First-principles data

Si8C2SnGe5 (space group Fmm2) by DFT (PBEsol) => density of states within about 0.4 eV of the Fermi level 0.168 states/eV per atom, energy of mixing from Si4CGe3 and Si4CSn3 in the P-4m2 structure 14.16 meV/atom
Cu₂GaTi₃ (space group P4/mmm, tetragonal) by MS-PBEl => density of states within about 0.4 eV of the Fermi level 0.990 states/eV per atom
CSi₁₁ (space group P-4m2, tetragonal), neutral missing Si atom (site 5 of 6), 48-atom supercell by AM05 => density of states within about 0.4 eV of the Fermi level 0.137 states/eV per atom
FeZnSn2O6 (space group R3) by BEEF-vdW => density of states within about 0.4 eV of the Fermi level 0.309 states/eV per atom, spin polarisation near the Fermi level -95.42 %, largest spin moment on one atom 3.634 μB
Ag₁₁Sr₃ (space group C2/m, monoclinic), Y substitutional on Sr (16-fold site), 1/6 substitution by rMS-RPBEl => density of states within about 0.4 eV of the Fermi level 0.365 states/eV per atom
B₂GeMg₂Rh₅ (space group P4/mbm, tetragonal) by optB88-vdW => density of states within about 0.4 eV of the Fermi level 0.238 states/eV per atom
Al₂CuZr (space group C2/m, monoclinic), Ta substitutional on Zr (16-fold site), 1/9 substitution by r2SCAN+SOC => density of states within about 0.4 eV of the Fermi level 0.276 states/eV per atom
Ba₄In₂O (space group I4₁/amd, tetragonal), Si substitutional on In, 1/8 substitution by DFT (PBEsol) => density of states within about 0.4 eV of the Fermi level 0.447 states/eV per atom
C₂GaSeTi₄ (space group P-6m2, hexagonal), vanadium substitutional on Ti (site 2 of 2), 1/16 substitution by hybrid DFT (HSE06) => density of states within about 0.4 eV of the Fermi level 0.234 states/eV per atom
Ca₃Cu₃Zn₈ (space group C2/m, monoclinic), Ni substitutional on Zn (5-fold site), 1/16 substitution by DFT (PBEsol) => density of states within about 0.4 eV of the Fermi level 0.437 states/eV per atom
Sb₄Sc₅Se (space group Immm, orthorhombic), neutral interstitial Sc, 30-atom supercell by DFT (PBEsol) => density of states within about 0.4 eV of the Fermi level 0.461 states/eV per atom
Pd₅Si₂Y₂ (space group P4/mmm, tetragonal), Zn substitutional on Si, 1/8 substitution by hybrid DFT (HSE06) => density of states within about 0.4 eV of the Fermi level 0.284 states/eV per atom
AuIn₂Na₃ (space group Fd-3m, cubic), neutral interstitial In, 24-atom supercell by DFT (PBEsol) => density of states within about 0.4 eV of the Fermi level 0.336 states/eV per atom
LaIrZn (space group Imma) by r2SCAN+SOC (remark: doubtful: it relaxed to a cell whose proportions differ from the given one's by over 8%) => density of states within about 0.4 eV of the Fermi level 0.620 states/eV per atom
GaRuSc (space group P-62m, hexagonal), neutral Ru on the Ga site (next to 3 Ru and 6 Sc), 27-atom supercell by hybrid DFT (HSE06) => density of states within about 0.4 eV of the Fermi level 0.356 states/eV per atom
C₃GeTi₄ MAX phase, Hf substitutional on Ti (6-fold site), 12.5% Hf substitution by hybrid DFT (HSE06) => density of states within about 0.4 eV of the Fermi level 0.229 states/eV per atom
Cu₃Ir₂Mo₃ (space group R32, rhombohedral), neutral missing Cu atom, 32-atom supercell by SOGGA => density of states within about 0.4 eV of the Fermi level 0.700 states/eV per atom
AlAuTa₂ (space group P4/mmm, tetragonal), Hg substitutional on Al, 1/8 substitution by r2SCAN-L => density of states within about 0.4 eV of the Fermi level 0.566 states/eV per atom
Br₂Cl₄Tl₂W (space group C2/m, monoclinic), neutral Cl on the Br site, 36-atom supercell by DFT (PBEsol) => density of states within about 0.4 eV of the Fermi level 0.766 states/eV per atom
Mn2Fe4PdNi5 (space group P2/m), Re substituting for Mn, 1 in 4 by DFT (PBEsol) => density of states within about 0.4 eV of the Fermi level 0.973 states/eV per atom, spin polarisation near the Fermi level -5.80 %, net spin moment of the cell 33 μB, largest spin moment on one atom 2.991 μB
Co₅Pd₂Pt₃ (space group P4/mmm, tetragonal), Fe substitutional on Co (next to 4 Co and 8 Pt), 10% Fe substitution by SOGGA11 => density of states within about 0.4 eV of the Fermi level 1.226 states/eV per atom, spin polarisation near the Fermi level -58.86 %, net spin moment of the cell 22.66 μB, largest spin moment on one atom 2.907 μB
ordered In₁.₅Ga₁.₅Se₄ (space group R-3m, rhombohedral), neutral missing Ga atom (6-fold site), 28-atom supercell by DFT (PBEsol) => density of states within about 0.4 eV of the Fermi level 0.116 states/eV per atom
CrMnSi₂Y (space group I-4m2, tetragonal) by DFT (r2SCAN) => density of states within about 0.4 eV of the Fermi level 0.493 states/eV per atom, spin polarisation near the Fermi level 10.95 %, largest spin moment on one atom 3.158 μB
C₂N₅Zr₇ (space group C2/m, monoclinic), neutral H interstitial, 42-atom supercell by GAM => density of states within about 0.4 eV of the Fermi level 0.292 states/eV per atom
Ni3Sn (space group I4/mmm), Bi substituting for Sn, 1 in 8 by DFT (LDA) => density of states within about 0.4 eV of the Fermi level 0.973 states/eV per atom
Al₂HfMg (space group P4/mmm, tetragonal) by OFR2 => density of states within about 0.4 eV of the Fermi level 0.333 states/eV per atom
Al₆Ir₅Rh (space group Cmmm, orthorhombic), neutral Rh on the Ir site (site 2 of 3), 36-atom supercell by DFT (r2SCAN) => density of states within about 0.4 eV of the Fermi level 0.281 states/eV per atom
AgNi₆S₈ (space group R-3, rhombohedral), Se substitutional on S (next to 1 Ag and 3 Ni), 1/16 substitution by DFT (r2SCAN) => density of states within about 0.4 eV of the Fermi level 0.530 states/eV per atom
NiAs-type ScTe (space group P63/mmc), W substituting for Sc, 1 in 24 by vdW-DF-cx => density of states within about 0.4 eV of the Fermi level 0.832 states/eV per atom
Hf₅N₆Ti (space group R32, rhombohedral), Pb substitutional on Hf (site 1 of 2), 1/20 substitution by hybrid DFT (HSE06) => density of states within about 0.4 eV of the Fermi level 0.210 states/eV per atom
HfRhRuZr (space group F-43m, cubic), neutral missing Hf atom, 32-atom supercell by DFT (PBEsol) => density of states within about 0.4 eV of the Fermi level 0.662 states/eV per atom
Gd₅LaMg₂Pt (space group Amm2, orthorhombic) by DFT (PBEsol) => density of states within about 0.4 eV of the Fermi level 2.122 states/eV per atom, spin polarisation near the Fermi level -43.02 %, largest spin moment on one atom 6.985 μB